r2SCAN+SOC run on RuCu8 (I4/mmm) finished: density of states within about 0.2 eV of the Fermi level = 0.649 states/eV per atom
MS-PBEl run on AuAs (P4/nmm), on the lattice of InAs finished: density of states within about 0.2 eV of the Fermi level = 0.786 states/eV per atom, mean Fermi velocity = 4.695 10⁵ m/s
rSCAN run on ZrNiCuIn (F-43m) finished: density of states within about 0.2 eV of the Fermi level = 0.406 states/eV per atom, mean Fermi velocity = 4.109 10⁵ m/s
GGA-PBEsol run on tantalum nickel silicide (TaNi2Si2) (#139) finished: density of states within about 0.2 eV of the Fermi level = 0.480 states/eV per atom, shear modulus (Hill average) = 83.19 GPa, Young's modulus (Hill average) = 221.4 GPa, elastic constant C11 = 282.2 GPa, elastic constant C12 = 187.8 GPa, elastic constant C13 = 171.8 GPa
GGA-PBEsol run on Nb4MoC2N3 (#187) finished: density of states within about 0.2 eV of the Fermi level = 0.344 states/eV per atom, shear modulus (Hill average) = 203.1 GPa, Young's modulus (Hill average) = 506.4 GPa, elastic constant C11 = 561.8 GPa, elastic constant C12 = 243.3 GPa, elastic constant C13 = 145.3 GPa
r²SCAN run on plutonium chloride (PuCl3) (#176), (0001)-plane biaxial strain: +4.5%, cell clamped out of plane (remark: doubtful) finished: density of states within about 0.2 eV of the Fermi level = 1.263 states/eV per atom, spin polarisation near the Fermi level = 100 %
mBEEF run on titanium vanadium carbide (Ti2VC3) (#164) finished: density of states within about 0.2 eV of the Fermi level = 0.325 states/eV per atom
rVV10 run on TaReS3Te (#156) (remark: doubtful) finished: density of states within about 0.2 eV of the Fermi level = 0.827 states/eV per atom
GGA-PBEsol run on lanthanum gallium germanide (LaGaGe) (#191) finished: density of states within about 0.2 eV of the Fermi level = 0.294 states/eV per atom, shear modulus (Hill average) = 50.16 GPa, Young's modulus (Hill average) = 122.5 GPa, elastic constant C11 = 148.2 GPa, elastic constant C12 = 52.96 GPa, elastic constant C13 = 40.41 GPa
GGA-PBEsol run on HfRu4Pt (F-43m), on the lattice of HfCo4Pt finished: density of states within about 0.2 eV of the Fermi level = 1.116 states/eV per atom
r²SCAN run on Y2Pt2Zn intermetallic (#71) finished: density of states within about 0.2 eV of the Fermi level = 0.608 states/eV per atom, Drude plasma energy (mean over directions) = 4.251 eV, resistivity times mean free path, ρλ (mean over directions) = 15.16 10⁻¹⁶ Ω m²
HSE run on Zr2RuHg intermetallic (#123), fixed Zr2RuZn cell finished: density of states within about 0.2 eV of the Fermi level = 0.427 states/eV per atom, mean Fermi velocity = 3.476 10⁵ m/s
r2SCAN+D3(BJ)-ATM run on ZrAgSn intermetallic (#107) finished: density of states within about 0.2 eV of the Fermi level = 0.578 states/eV per atom, mean Fermi velocity = 4.855 10⁵ m/s, Drude plasma energy (mean over directions) = 4.673 eV, Drude plasma energy (in the basal plane) = 5.160 eV, Drude plasma energy (along c) = 3.503 eV, resistivity times mean free path, ρλ (mean over directions) = 12.89 10⁻¹⁶ Ω m²
GGA-PBEsol run on NbAu3 intermetallic (#129), fixed VAu3 cell finished: density of states within about 0.2 eV of the Fermi level = 0.794 states/eV per atom
LDA run on TiRh4 intermetallic (#139) finished: density of states within about 0.2 eV of the Fermi level = 1.203 states/eV per atom
GGA-PBEsol run on V2TaSn intermetallic (#63), biaxially strained by -0.75% in the (001) plane finished: density of states within about 0.2 eV of the Fermi level = 0.859 states/eV per atom, energy relative to the unstrained cell = 1.837 meV/atom, mean in-plane stress, positive in tension = -2.353 GPa
LAK run on LaCuAl6 intermetallic (#123) finished: density of states within about 0.2 eV of the Fermi level = 0.247 states/eV per atom
r2SCAN+rVV10 run on ScNi2Al intermetallic (#123) finished: density of states within about 0.2 eV of the Fermi level = 0.606 states/eV per atom, mean Fermi velocity = 4.697 10⁵ m/s
GGA-PBEsol run on Ti4BN3 (#166) finished: density of states within about 0.2 eV of the Fermi level = 0.356 states/eV per atom, shear modulus (Hill average) = 169.3 GPa, Young's modulus (Hill average) = 419.6 GPa, elastic constant C11 = 471.8 GPa, elastic constant C12 = 169.7 GPa, elastic constant C13 = 166.7 GPa
HISS run on Ti2PtPd intermetallic (#123) finished: density of states within about 0.2 eV of the Fermi level = 0.804 states/eV per atom, mean Fermi velocity = 4.552 10⁵ m/s
LDA (VWN) run on MnSF (#156) (remark: not the ground state) finished: density of states within about 0.2 eV of the Fermi level = 0.571 states/eV per atom, mean Fermi velocity = 2.031 10⁵ m/s, spin polarisation near the Fermi level = 54.46 %, largest spin moment on one atom = 3.644 μB
optB88-vdW run on Fe7Al2 intermetallic (#164), biaxially strained by +1.2% in the (0001) plane finished: density of states within about 0.2 eV of the Fermi level = 0.817 states/eV per atom, spin polarisation near the Fermi level = -22.78 %, largest spin moment on one atom = 2.371 μB
rVV10 run on Hf2TiSSe5 (#8), at 1.5 GPa finished: density of states within about 0.2 eV of the Fermi level = 0.144 states/eV per atom
GGA-PBEsol run on cadmium hafnium nitride (CdHf3N4) (#221) finished: density of states within about 0.2 eV of the Fermi level = 0.159 states/eV per atom, shear modulus (Hill average) = 152.2 GPa, Young's modulus (Hill average) = 381.8 GPa, elastic constant C11 = 518.0 GPa, elastic constant C12 = 129.4 GPa, elastic constant C44 = 129.2 GPa
r2SCAN+D3(BJ) run on zirconium telluride (ZrTe2) (#166) finished: density of states within about 0.2 eV of the Fermi level = 0.217 states/eV per atom, mean Fermi velocity = 4.305 10⁵ m/s
r²SCAN run on SrOsIrSe6 (P312) (remark: doubtful: it relaxed to a cell whose proportions differ from the given one's by over 8%) finished: density of states within about 0.2 eV of the Fermi level = 0.731 states/eV per atom
OFR2 run on Pt5In intermetallic (#189) finished: density of states within about 0.2 eV of the Fermi level = 1.051 states/eV per atom
GGA-PBEsol run on calcium titanium platinum germanide (CaTiPt2Ge) (#119) finished: density of states within about 0.2 eV of the Fermi level = 0.725 states/eV per atom, shear modulus (Hill average) = 33.33 GPa, Young's modulus (Hill average) = 91.94 GPa, elastic constant C11 = 143.0 GPa, elastic constant C12 = 106.3 GPa, elastic constant C13 = 114.8 GPa
WC run on TiMo4 intermetallic (#166) finished: density of states within about 0.2 eV of the Fermi level = 0.541 states/eV per atom
rMGGAC run on AgCu2Sn4 intermetallic (#166) (remark: doubtful) finished: density of states within about 0.2 eV of the Fermi level = 0.401 states/eV per atom
vdW-DF3-opt1 run on ReRh2 intermetallic (#63) finished: density of states within about 0.2 eV of the Fermi level = 0.644 states/eV per atom
GGA-PBEsol run on Rh2PtCoAl4 intermetallic (#166) finished: density of states within about 0.2 eV of the Fermi level = 0.502 states/eV per atom, spin polarisation near the Fermi level = 19.66 %, shear modulus (Hill average) = 56.91 GPa, Young's modulus (Hill average) = 156.0 GPa, elastic constant C11 = 323.7 GPa, elastic constant C12 = 152.6 GPa